Calculated properties

MoRu (P-6m2) by PW91 → average DOS within approximately ±0.2 eV of the Fermi level 0.896 states/eV per atom, Fermi-surface average of vF 5.155 10⁵ m/s
Mn3S2Se (I-4m2), -3.6% biaxial strain in the (001) plane by GGA-PBE (remark: not the ground state) → average DOS within approximately ±0.2 eV of the Fermi level 0.380 states/eV per atom, near-EF spin polarization -31.26 %, max. atomic spin moment ms 4.333 Bohr magnetons, ΔE vs. the undeformed cell 8.927 meV atom⁻¹, ⟨σ∥⟩ (tension positive) -1.591 GPa
Ca2NbSnO6 (I4/m) by r²SCAN → average DOS within approximately ±0.2 eV of the Fermi level 0.613 states/eV per atom
Cu (Fm-3m) by WC → average DOS within approximately ±0.2 eV of the Fermi level 0.309 states/eV per atom, Fermi-surface average of vF 10.73 10⁵ m/s
KLaBi (I4/mmm), +2.25% shear strain between [001] and [100] by GGA-PBE → average DOS within approximately ±0.2 eV of the Fermi level 0.637 states/eV per atom, ΔE vs. the undeformed cell 0.526 meV atom⁻¹, stress in shear 0.185 GPa
W3Al (Immm) by r²SCAN+rVV10 → average DOS within approximately ±0.2 eV of the Fermi level 0.609 states/eV per atom, Fermi-surface average of vF 4.271 10⁵ m/s
NbMnB (P-62m) by GGA-PBE (remark: doubtful) → average DOS within approximately ±0.2 eV of the Fermi level 0.413 states/eV per atom
PdPt2Ni (Pmmm), -3.6% uniaxial strain along [010], other dimensions held by GGA-PBE → average DOS within approximately ±0.2 eV of the Fermi level 1.549 states/eV per atom, Fermi-surface average of vF 2.752 10⁵ m/s, near-EF spin polarization -27.92 %, max. atomic spin moment ms 0.772 Bohr magnetons, ΔE vs. the undeformed cell 18.01 meV atom⁻¹, uniaxial stress (+ tensile, − compressive) -10.22 GPa
BaSnCSe (R3m), at 2 GPa by SCAN (remark: doubtful) → average DOS within approximately ±0.2 eV of the Fermi level 0.216 states/eV per atom
CaMn5Ir2 (Amm2) by LAK → average DOS within approximately ±0.2 eV of the Fermi level 0.562 states/eV per atom, near-EF spin polarization -41.08 %, max. atomic spin moment ms 3.980 Bohr magnetons
Cu3Au-type Pt3Sn, at 5 GPa by GGA-PBE → average DOS within approximately ±0.2 eV of the Fermi level 0.293 states/eV per atom, Fermi-surface average of vF 3.186 10⁵ m/s
SiGa (I-4m2) by r²SCAN+rVV10 → average DOS within approximately ±0.2 eV of the Fermi level 0.393 states/eV per atom, Fermi-surface average of vF 12.23 10⁵ m/s